Computed values

| Crystal | Case | Functional | Remark | Thermodynamic threshold (T = 0 K) [eV] |
|---|---|---|---|---|
| gas-phase dissociative ionization e⁻ + Zn(allyl)2 → Zn(allyl) + allyl⁺ + 2 e⁻ | - | r2SCAN-D4//ωB97X-D3(BJ) | not checked against measurements | 10.36 |
| gas-phase EI fragmentation Hf(O)H + e⁻ → [HfH]⁺ + O + 2e⁻ | - | ωB97M-V//ωB97X-D3(BJ) | not checked against measurements; spin-contaminated | 14.38 |
| gas-phase dissociative electron attachment e⁻ + P(OMe) → P⁻ + OCH3 | - | B2GP-PLYP-D3(BJ)//ωB97X-D3(BJ) | not checked against measurements | 2.61 |
| gas-phase dissociative ionization e⁻ + ZrCp(OH)2 → ZrCp(OH) + OH⁺ + 2 e⁻ | - | B2GP-PLYP-D3(BJ)//ωB97X-D3(BJ) | not checked against measurements | 18.41 |
| gas-phase ion-pair formation e⁻ + InMe(SiMe3) → In(SiMe3)⁺ + CH3⁻ + e⁻ | - | r2SCAN-D4//ωB97X-D3(BJ) | not checked against measurements | 7.72 |
| gas-phase DEA reaction RuF5 + e⁻ → RuF4 + F⁻ | - | PBE0-D3(BJ)//ωB97X-D3(BJ) | not checked against measurements | -0.67 |
| gas-phase dissociative ionization e⁻ + MoCl5(NHMe2) → MoCl5⁺ + HNMe2 + 2 e⁻ | - | ωB97M-V//ωB97X-D3(BJ) | not checked against measurements; far from the other functionals | 10.65 |
| gas-phase dissociative electron attachment e⁻ + SiCpH2 → SiH2⁻ + Cp | - | B2GP-PLYP-D3(BJ)//ωB97X-D3(BJ) | not checked against measurements | 1.10 |
| gas-phase dissociative ionization e⁻ + AlMe3(py) → AlMe2(py)⁺ + CH3 + 2 e⁻ | py: pyridine | PBE0-D3(BJ)//ωB97X-D3(BJ) | not checked against measurements | 7.96 |
| gas-phase DEA reaction ZrH2Cl2 + e⁻ → ZrH2Cl + Cl⁻ | - | CCSD(T)//ωB97X-D3(BJ) | not checked against measurements; a structure keeps a stray imaginary mode | 1.70 |
| gas-phase electron-impact dissociative ionization e + Ru(O2CH)3 → Ru(O2CH)2⁺ + O2CH + 2e | - | B2GP-PLYP-D3(BJ)//ωB97X-D3(BJ) | not checked against measurements | 11.98 |
| gas-phase ion-pair formation e⁻ + GaMe3(CO) → GaMe3⁻ + CO⁺ + e⁻ | - | ωB97M-V//ωB97X-D3(BJ) | not checked against measurements | 14.57 |
| gas-phase dissociative ionization e⁻ + Al(OiPr)2 → Al(OiPr)⁺ + OiPr + 2 e⁻ | - | B2GP-PLYP-D3(BJ)//ωB97X-D3(BJ) | not checked against measurements | 11.31 |
| gas-phase dissociative electron attachment e⁻ + P2 → P⁻ + P | parent molecule: diphosphorus | r2SCAN-D4//ωB97X-D3(BJ) | not checked against measurements | 4.06 |
| gas-phase DEA reaction NbF4 + e⁻ → NbF3 + F⁻ | - | B2GP-PLYP-D3(BJ)//ωB97X-D3(BJ) | not checked against measurements; a ground state's spin is unsure | 2.35 |
| the gas-phase dissociative ionization e⁻ + Hguan → (CH3)2NC(NH)NCH(CH3)2 + iPr⁺ + 2 e⁻ | parent molecule: N,N'-diisopropyl-N'',N''-dimethylguanidine | B2GP-PLYP-D3(BJ)//ωB97X-D3(BJ) | this method's mean absolute error is over its lab check's limit | 10.66 |